First-principles data

## SnNbS$_{2}$Se$_{2}$ (P2/m), sulfur-site phosphorus (P$_{\mathrm{S}}$), 1 out of 8
PBE+D3(BJ) results
lattice constant a: 5.792 Å
lattice constant b: 3.571 Å
lattice constant c: 6.545 Å
mean distance from the doped site to its 3 nearest neighbours: 2.579 Å
change in volume per atom: -0.039 %

## MoNbN$_{2}$ (P$\bar{6}$m2), molybdenum-site indium (In$_{\mathrm{Mo}}$), 1 out of 9
DFT (PBEsol) results
density of states within about 0.4 eV of the Fermi level: 0.394 states/eV per atom

## PdNiGe2 (Pmn21)
SevenNet-l3i5 (machine-learned potential) results
lowest optical phonon at the zone centre (negative if imaginary): 75.05 cm⁻¹

## WMo (P4/mmm), neutral Mo vacancy, under +0.75% of biaxial strain in the (001) plane, 32-atom cell, W-rich
PET-OMAD-S (machine-learned potential) results
formation energy: 3.54 eV

## SnIn (100) (C2/m), slab thickness = 10.8 Å
DFT (PBEsol) results
work function: 3.95 eV

## Al$_{2}$InAs$_{3}$ (010) (Imm2), slab thickness = 18.7 Å
RPBE+D3 results
electron affinity: 4.00 eV

## GeSi$_{2}$N$_{4}$ (010) (P2$_{1}$/m), slab thickness = 6.0 Å
PBE0@PBE results
calculated band gap: 3.56 eV

## MgTaNbO6 (P42nm), neutral Ta-on-Nb antisite, 36-atom cell
HSE06@PBE results
calculated widest gap near the Fermi level: 4.457 eV
calculated gap between filled and empty levels: 4.457 eV

## NiCoSi$_{4}$ (110) (I4$_{1}$/amd), slab thickness = 3.8 Å
DFT (PBEsol) results
surface energy: 1.75 J/m²

## Al$_{6}$PAs$_{4}$Sb (P3m1), arsenic-site silicon (Si$_{\mathrm{As}}$) (site 3 of 4), 1 out of 16
DFT (PBE) results
substitution energy: 1.75 eV

## FeCo2Zn (P4/mmm)
PET-OMat-S (machine-learned potential) results
elastic constant C44: 116.4 GPa
Poisson's ratio (Hill average): 0.302
longitudinal speed of sound in a polycrystal: 5.593 km/s
transverse speed of sound in a polycrystal: 2.977 km/s
elastic Debye temperature: 436.9 K

## cubic Sn$_{3}$Y
r2SCAN meta-GGA results
remark: doubtful
density of states within about 0.2 eV of the Fermi level: 0.467 states/eV per atom
mean Fermi velocity: 7.611 10⁵ m/s

## PbGe$_{4}$C$_{5}$ (R3m)
r2SCAN+rVV10 results
mean electron effective mass: 0.34 electron masses

## LuCoMnSi2 (I-4m2), neutral Lu-on-Co antisite, 25-atom cell
DFT (PBE) results
remark: doubtful
mean outward shift of the defect site's first shell of neighbours: 0.260 Å
largest shift of a host atom: 0.271 Å

## GaTe, Sb substituting for Te in a sheet, 1 in 18
HSE06 hybrid DFT results
ionization potential: 5.45 eV

## VNbO4 (I41md), (110) surface, 7.0 Å film
DFT (PBEsol) results
remark: doubtful
surface energy: 1.02 J/m²